Computed values

- CaHfTiIr₂ intermetallic [#119]: r2SCAN electrons per atom (filled shells, Hf 5d) 3.1, band centre from the Fermi level (filled shells, Hf 5d) -2.72 eV, electrons per atom (filled shells, Ti 3d) 2.8, band centre from the Fermi level (filled shells, Ti 3d) -2.18 eV, electrons per atom (filled shells, Ir 5d) 8.1, band centre from the Fermi level (filled shells, Ir 5d) -3.16 eV
- Sr2Ca3Pd2 [C2/m]: r2SCAN electrons per atom (filled shells, Pd 4d) 9.7, band centre from the Fermi level (filled shells, Pd 4d) -2.88 eV
- C₂Na₂O₆Sr [#148]: r2SCAN electrons per atom (filled shells, C 2p) 1.4, band centre from the valence band top (filled shells, C 2p) -5.84 eV, electrons per atom (filled shells, O 2p) 4.9, band centre from the valence band top (filled shells, O 2p) -2.94 eV
- Th₃AmO₈ (thorium americium oxide) [#166]: r2SCAN electrons per atom (filled shells, Am 5f) 5.8, band centre from the valence band top (filled shells, Am 5f) -1.45 eV, electrons per atom (filled shells, O 2p) 4.7, band centre from the valence band top (filled shells, O 2p) -2.82 eV
- BaRh₂In₃ intermetallic [#63]: r2SCAN electrons per atom (filled shells, Ba 5p) 5.9, band centre from the Fermi level (filled shells, Ba 5p) -14.05 eV, electrons per atom (filled shells, Rh 4d) 8.5, band centre from the Fermi level (filled shells, Rh 4d) -2.11 eV, electrons per atom (filled shells, In 5s) 1.2, band centre from the Fermi level (filled shells, In 5s) -5.91 eV
- CrNb3(PO4)6 [R3]: r2SCAN+U electrons per atom (filled shells, Cr 3d) 4.0, band centre from the valence band top (filled shells, Cr 3d) -1.97 eV, electrons per atom (filled shells, Nb 4d) 2.5, band centre from the valence band top (filled shells, Nb 4d) -5.41 eV, electrons per atom (filled shells, P 3p) 1.0, band centre from the valence band top (filled shells, P 3p) -5.92 eV
- Rb2Sc2NpS6 [C2/m]: r2SCAN+rVV10 electrons per atom (filled shells, Rb 4p) 6.0, band centre from the valence band top (filled shells, Rb 4p) -10.59 eV, electrons per atom (filled shells, Sc 3d) 1.6, electrons per atom (filled shells, Np 6d) 2.4, electrons per atom (filled shells, Np 5f) 3.9, band centre from the valence band top (filled shells, Np 5f) -0.54 eV
- YbCuAs₂ (ytterbium copper arsenide) [#129]: r2SCAN electrons per atom (filled shells, Yb 5d) 2.1, electrons per atom (filled shells, Yb 4f) 13.6, band centre from the Fermi level (filled shells, Yb 4f) -0.46 eV, electrons per atom (filled shells, Cu 3d) 9.7, band centre from the Fermi level (filled shells, Cu 3d) -3.15 eV, electrons per atom (filled shells, As 4s) 1.5
- CoPdPt intermetallic [#12]: r2SCAN electrons per atom (filled shells, Co 3d) 7.6, band centre from the Fermi level (filled shells, Co 3d) -2.76 eV, electrons per atom (filled shells, Pd 4d) 9.3, band centre from the Fermi level (filled shells, Pd 4d) -3.07 eV, electrons per atom (filled shells, Pt 5d) 9.0, band centre from the Fermi level (filled shells, Pt 5d) -3.49 eV
- Tl5AcS4 [C2/m]: r2SCAN+rVV10 electrons per atom (filled shells, Tl 6s) 1.7, band centre from the valence band top (filled shells, Tl 6s) -4.76 eV, electrons per atom (filled shells, Tl 6p) 1.1, electrons per atom (filled shells, Ac 6d) 1.8, electrons per atom (filled shells, Ac 5f) 0.5, band centre from the valence band top (filled shells, Ac 5f) -2.86 eV
- YSc₂Fe intermetallic [#123]: r2SCAN electrons per atom (filled shells, Y 4d) 2.2, band centre from the Fermi level (filled shells, Y 4d) -0.96 eV, electrons per atom (filled shells, Sc 3d) 1.8, band centre from the Fermi level (filled shells, Sc 3d) -1.26 eV, electrons per atom (filled shells, Fe 3d) 6.9, band centre from the Fermi level (filled shells, Fe 3d) -1.85 eV
- Ag₂Br₂CsI [#11]: r2SCAN+rVV10 electrons per atom (filled shells, Br 4p) 5.6, band centre from the valence band top (filled shells, Br 4p) -1.72 eV
- Ba₇SrPd₃ intermetallic [#8]: r2SCAN+rVV10 electrons per atom (filled shells, Ba 5p) 6.0, band centre from the Fermi level (filled shells, Ba 5p) -14.43 eV, electrons per atom (filled shells, Pd 4d) 9.7, band centre from the Fermi level (filled shells, Pd 4d) -3.08 eV
- As₂O₇Si₂ [#2]: r2SCAN+rVV10 electrons per atom (filled shells, O 2p) 5.1, band centre from the valence band top (filled shells, O 2p) -3.19 eV
- GaNaO₆Te₂ [#61]: r2SCAN electrons per atom (filled shells, Te 5p) 1.9, band centre from the valence band top (filled shells, Te 5p) -4.18 eV, electrons per atom (filled shells, O 2p) 5.0, band centre from the valence band top (filled shells, O 2p) -2.65 eV
- SrHfTe3 [C2/m]: r2SCAN+rVV10 electrons per atom (filled shells, Hf 5d) 2.7, electrons per atom (filled shells, Te 5s) 1.8, band centre from the valence band top (filled shells, Te 5s) -10.55 eV, electrons per atom (filled shells, Te 5p) 4.8, band centre from the valence band top (filled shells, Te 5p) -2.09 eV